{"compound": "non-crystalline Hf0.48Y0.2Al0.17La0.15O0.696N0.696", "method": "r²SCAN+rVV10", "remark": "a learned potential made the glass", "density ρ [g/cm^3]": 7.342, "tensile modulus [GPa]": 121, "cation coordination number (mean)": 5.50, "average bond length d_avg [angstrom]": 2.205, "formation energy per atom (E_form) [eV per atom]": -2.61}
{"compound": "non-crystalline (SnO2)0.64(ZrO2)0.3(ZnO)0.06", "method": "r²SCAN+rVV10", "remark": "a learned potential made the glass", "density ρ [g/cm^3]": 6.110, "tensile modulus [GPa]": 126, "cation coordination number (mean)": 5.95, "average bond length d_avg [angstrom]": 2.088, "formation energy per atom (E_form) [eV per atom]": -2.30}
{"compound": "a-Ni69B31", "method": "r²SCAN", "remark": "a learned potential made the glass", "density ρ [g/cm^3]": 8.005, "average coordination number": 11.5, "average bond length d_avg [angstrom]": 2.322, "formation energy per atom (E_form) [eV per atom]": -0.158}
{"compound": "a-Fe42Co21B15P22", "method": "r²SCAN", "remark": "a learned potential made the glass", "density ρ [g/cm^3]": 6.925, "average coordination number": 11.1, "average bond length d_avg [angstrom]": 2.424, "formation energy per atom (E_form) [eV per atom]": -0.134}
{"compound": "non-crystalline (HfO2)0.684(La2O3)0.243(Al2O3)0.072", "method": "r²SCAN+rVV10", "remark": "a learned potential made the glass", "density ρ [g/cm^3]": 7.519, "tensile modulus [GPa]": 112, "cation coordination number (mean)": 6.32, "average bond length d_avg [angstrom]": 2.245, "formation energy per atom (E_form) [eV per atom]": -3.71}
{"compound": "non-crystalline (Al2O3)0.615(ZnO)0.205(B2O3)0.094(BaO)0.085", "method": "r²SCAN+rVV10", "remark": "a learned potential made the glass", "density ρ [g/cm^3]": 3.469, "tensile modulus [GPa]": 118, "cation coordination number (mean)": 4.50, "average bond length d_avg [angstrom]": 1.890, "formation energy per atom (E_form) [eV per atom]": -2.98}
{"compound": "non-crystalline Sb29Te71", "method": "r²SCAN+rVV10", "remark": "a learned potential made the glass", "density ρ [g/cm^3]": 5.869, "tensile modulus [GPa]": 21.0, "average coordination number": 2.52, "average bond length d_avg [angstrom]": 2.895, "formation energy per atom (E_form) [eV per atom]": 0.0274}
{"compound": "non-crystalline (SiO2)0.573(B2O3)0.124(TiO2)0.157(MgO)0.146", "method": "r²SCAN+rVV10", "remark": "a learned potential made the glass", "density ρ [g/cm^3]": 2.466, "tensile modulus [GPa]": 64.9, "cation coordination number (mean)": 3.99, "average bond length d_avg [angstrom]": 1.681, "formation energy per atom (E_form) [eV per atom]": -2.91}
{"compound": "non-crystalline (SiO2)0.561(Al2O3)0.23(B2O3)0.209", "method": "r²SCAN+rVV10", "remark": "a learned potential made the glass", "density ρ [g/cm^3]": 2.391, "tensile modulus [GPa]": 66.9, "cation coordination number (mean)": 3.82, "average bond length d_avg [angstrom]": 1.620, "formation energy per atom (E_form) [eV per atom]": -2.88}
{"compound": "amorphous Ga10Te90", "method": "r²SCAN+rVV10", "remark": "a learned potential made the glass", "density ρ [g/cm^3]": 5.647, "tensile modulus [GPa]": 20.9, "average coordination number": 2.56, "average bond length d_avg [angstrom]": 2.799, "formation energy per atom (E_form) [eV per atom]": 0.0168}
{"compound": "a-Co77B23", "method": "r²SCAN", "remark": "a learned potential made the glass", "density ρ [g/cm^3]": 8.304, "average coordination number": 12.1, "average bond length d_avg [angstrom]": 2.383, "formation energy per atom (E_form) [eV per atom]": 0.0210}
{"compound": "amorphous In44Zn31Sn25 oxide", "method": "r²SCAN+rVV10", "remark": "a learned potential made the glass", "density ρ [g/cm^3]": 6.452, "tensile modulus [GPa]": 104, "cation coordination number (mean)": 5.29, "average bond length d_avg [angstrom]": 2.091, "formation energy per atom (E_form) [eV per atom]": -1.71}
{"compound": "non-crystalline Ge7Sb13S80", "method": "a learned potential", "density ρ [g/cm^3]": 2.778, "atomic number density ρ_0 [atoms/nm³]": 35.93}
{"compound": "non-crystalline (ZrO2)0.58(MgO)0.42", "method": "r²SCAN+rVV10", "remark": "a learned potential made the glass", "density ρ [g/cm^3]": 4.683, "tensile modulus [GPa]": 128, "cation coordination number (mean)": 5.73, "average bond length d_avg [angstrom]": 2.088, "formation energy per atom (E_form) [eV per atom]": -3.40}
{"compound": "non-crystalline Si0.78Zr0.22O0.706N0.863", "method": "r²SCAN+rVV10", "remark": "a learned potential made the glass", "density ρ [g/cm^3]": 3.403, "tensile modulus [GPa]": 151, "cation coordination number (mean)": 4.39, "average bond length d_avg [angstrom]": 1.828, "formation energy per atom (E_form) [eV per atom]": -1.97}
{"compound": "amorphous silicon lanthanum aluminum oxynitride (La/(Si+La+Al) = 0.14, Al/(Si+La+Al) = 0.05, N/(N+O) = 0.19)", "method": "r²SCAN+rVV10", "remark": "a learned potential made the glass", "density ρ [g/cm^3]": 3.225, "tensile modulus [GPa]": 100, "cation coordination number (mean)": 4.43, "average bond length d_avg [angstrom]": 1.866, "formation energy per atom (E_form) [eV per atom]": -2.69}
{"compound": "a-Co80Y10B10 (at.%)", "method": "r²SCAN", "remark": "a learned potential made the glass", "density ρ [g/cm^3]": 7.841, "average coordination number": 12.0, "average bond length d_avg [angstrom]": 2.554, "formation energy per atom (E_form) [eV per atom]": 0.0197}
{"compound": "amorphous aluminum magnesium calcium oxynitride (Mg/(Al+Mg+Ca) = 0.23, Ca/(Al+Mg+Ca) = 0.16, N/(N+O) = 0.47)", "method": "r²SCAN+rVV10", "remark": "a learned potential made the glass", "density ρ [g/cm^3]": 2.976, "tensile modulus [GPa]": 155, "cation coordination number (mean)": 4.46, "average bond length d_avg [angstrom]": 2.022, "formation energy per atom (E_form) [eV per atom]": -2.22}
{"compound": "non-crystalline Ge30Te9Se61", "method": "r²SCAN+rVV10", "remark": "a learned potential made the glass", "density ρ [g/cm^3]": 4.327, "tensile modulus [GPa]": 15.6, "average coordination number": 2.60, "average bond length d_avg [angstrom]": 2.410, "formation energy per atom (E_form) [eV per atom]": -0.169}
{"compound": "non-crystalline Ga9Ge36Te35Se20", "method": "r²SCAN+rVV10", "remark": "a learned potential made the glass", "density ρ [g/cm^3]": 5.160, "tensile modulus [GPa]": 26.7, "average coordination number": 2.99, "average bond length d_avg [angstrom]": 2.603, "formation energy per atom (E_form) [eV per atom]": -0.0995}
{"compound": "a-Fe68Si18B14", "method": "r²SCAN", "remark": "a learned potential made the glass", "density ρ [g/cm^3]": 6.799, "average coordination number": 12.1, "average bond length d_avg [angstrom]": 2.494, "formation energy per atom (E_form) [eV per atom]": -0.0683}
{"compound": "non-crystalline (SnO2)0.761(In2O3)0.087(ZrO2)0.152", "method": "r²SCAN+rVV10", "remark": "a learned potential made the glass", "density ρ [g/cm^3]": 6.376, "tensile modulus [GPa]": 123, "cation coordination number (mean)": 5.92, "average bond length d_avg [angstrom]": 2.093, "formation energy per atom (E_form) [eV per atom]": -2.01}
{"compound": "non-crystalline (SnO2)0.38(ZrO2)0.304(ZnO)0.228(In2O3)0.087", "method": "r²SCAN+rVV10", "remark": "a learned potential made the glass", "density ρ [g/cm^3]": 6.104, "tensile modulus [GPa]": 118, "cation coordination number (mean)": 5.65, "average bond length d_avg [angstrom]": 2.090, "formation energy per atom (E_form) [eV per atom]": -2.30}
{"compound": "non-crystalline (In2O3)0.257(SnO2)0.342(ZnO)0.342(Al2O3)0.059", "method": "r²SCAN+rVV10", "remark": "a learned potential made the glass", "density ρ [g/cm^3]": 6.258, "tensile modulus [GPa]": 118, "cation coordination number (mean)": 5.23, "average bond length d_avg [angstrom]": 2.072, "formation energy per atom (E_form) [eV per atom]": -1.86}